With PET-OMat-S (machine-learned potential), we obtain for orthorhombic PtNiAlAs [Pmn2<sub>1</sub>, no. 31] a Hill-averaged shear modulus G<sub>H</sub> of 32.70 GPa and a Hill Young's modulus E<sub>H</sub> of 90.56 GPa.

With r2SCAN, we obtain for cubic Hf<sub>3</sub>N<sub>4</sub> (hafnium(IV) nitride) [I-43d, no. 220] a Hill-averaged shear modulus G<sub>H</sub> of 31.96 GPa, a Hill Young's modulus E<sub>H</sub> of 89.46 GPa, an elastic stiffness constant C<sub>11</sub> of 168.0 GPa, an elastic stiffness constant C<sub>12</sub> of 139.2 GPa, an elastic stiffness constant C<sub>44</sub> of 54.07 GPa and a ν<sub>VRH</sub> of 0.400.

With SevenNet-0+D3(BJ) (machine-learned potential), we obtain for tetragonal LaSi<sub>2</sub>TaO<sub>8</sub> [I-4m2, no. 119] a Hill-averaged shear modulus G<sub>H</sub> of 64.04 GPa, a Hill Young's modulus E<sub>H</sub> of 172.8 GPa, an elastic stiffness constant C<sub>11</sub> of 349.4 GPa, an elastic stiffness constant C<sub>12</sub> of 67.48 GPa, an elastic stiffness constant C<sub>13</sub> of 128.1 GPa and an elastic stiffness constant C<sub>33</sub> of 390.0 GPa.

Calculations on rhombohedral ScBi<sub>2</sub>FeO<sub>6</sub> [R3, no. 146] with SevenNet-0 (machine-learned potential) (remark: not the ground state) yield a Hill-averaged shear modulus G<sub>H</sub> of 39.77 GPa, a Hill Young's modulus E<sub>H</sub> of 102.2 GPa, an elastic stiffness constant C<sub>11</sub> of 161.4 GPa, an elastic stiffness constant C<sub>12</sub> of 78.69 GPa, an elastic stiffness constant C<sub>13</sub> of 36.22 GPa and an elastic stiffness constant C<sub>33</sub> of 113.3 GPa.

With SevenNet-0 (machine-learned potential), we obtain for triclinic K<sub>2</sub>Li<sub>8</sub>TaNbO<sub>10</sub> [P1, no. 1] a Hill-averaged shear modulus G<sub>H</sub> of 38.62 GPa, a Hill Young's modulus E<sub>H</sub> of 96.55 GPa, a frequency of the highest optical mode at Γ in the computed cell of 773.8 cm-1, an excess enthalpy over a mechanical mixture of P-1 KLi<sub>4</sub>NbO<sub>5</sub> and P-1 KLi<sub>4</sub>TaO<sub>5</sub> of -0.139 meV atom⁻¹, a ν<sub>VRH</sub> of 0.250 and a v<sub>L</sub> (polycrystal) of 5.553 km s⁻¹.

Calculations on monoclinic ZrSnS<sub>2</sub>Se<sub>2</sub> [P2/m, no. 10] with PBE+D3(BJ) yield a Hill-averaged shear modulus G<sub>H</sub> of 19.05 GPa, a Hill Young's modulus E<sub>H</sub> of 48.50 GPa and a ν<sub>VRH</sub> of 0.273.

With Stillinger-Weber (force field), we obtain for Cd3Zn2S3Se2 [R3m] a Hill-averaged shear modulus G<sub>H</sub> of 37.65 GPa, a Hill Young's modulus E<sub>H</sub> of 95.15 GPa, an elastic stiffness constant C<sub>11</sub> of 120.0 GPa, an elastic stiffness constant C<sub>12</sub> of 42.16 GPa, an elastic stiffness constant C<sub>13</sub> of 38.33 GPa and an elastic stiffness constant C<sub>33</sub> of 125.9 GPa.

With MACE-MPA-0 (machine-learned potential), we obtain for HfTiN [Cmmm] a Hill-averaged shear modulus G<sub>H</sub> of 110.0 GPa and a Hill Young's modulus E<sub>H</sub> of 280.9 GPa.

With MACE-MPA-0 (machine-learned potential), we obtain for cubic Ga<sub>4</sub>As<sub>3</sub>P [P-43m, no. 215] a Hill-averaged shear modulus G<sub>H</sub> of 38.44 GPa, a Hill Young's modulus E<sub>H</sub> of 97.71 GPa, an excess enthalpy over a mechanical mixture of F-43m GaAs and F-43m GaP of 2.563 meV atom⁻¹, a ν<sub>VRH</sub> of 0.271, an estimated Vickers hardness (empirical correlation) of 5.804 GPa and a v<sub>L</sub> (polycrystal) of 5.024 km s⁻¹.

With SevenNet-l3i5 (machine-learned potential), we obtain for rhombohedral Mg<sub>2</sub>InGa<sub>3</sub>O<sub>8</sub> [R-3m, no. 166] a Hill-averaged shear modulus G<sub>H</sub> of 65.86 GPa, a Hill Young's modulus E<sub>H</sub> of 172.5 GPa, an elastic stiffness constant C<sub>11</sub> of 249.3 GPa, an elastic stiffness constant C<sub>12</sub> of 105.2 GPa, an elastic stiffness constant C<sub>13</sub> of 91.25 GPa and an elastic stiffness constant C<sub>33</sub> of 284.6 GPa.

With PET-OMat-S (machine-learned potential), we obtain for cubic SiGe<sub>7</sub> [P-43m, no. 215] a Hill-averaged shear modulus G<sub>H</sub> of 44.95 GPa, a Hill Young's modulus E<sub>H</sub> of 107.2 GPa, an enthalpy of mixing ΔH<sub>mix</sub> with respect to pure Fd-3m silicon and Fd-3m germanium of 9.868 meV atom⁻¹, a ν<sub>VRH</sub> of 0.193, an estimated Vickers hardness (empirical correlation) of 6.788 GPa and a v<sub>L</sub> (polycrystal) of 4.983 km s⁻¹.

With MACE-MPA-0 (machine-learned potential), we obtain for rhombohedral NaLiTaNbO<sub>6</sub> [R3, no. 146] a Hill-averaged shear modulus G<sub>H</sub> of 56.48 GPa, a Hill Young's modulus E<sub>H</sub> of 142.2 GPa, an elastic stiffness constant C<sub>11</sub> of 182.2 GPa, an elastic stiffness constant C<sub>12</sub> of 49.22 GPa, an elastic stiffness constant C<sub>13</sub> of 56.72 GPa and an elastic stiffness constant C<sub>33</sub> of 195.1 GPa.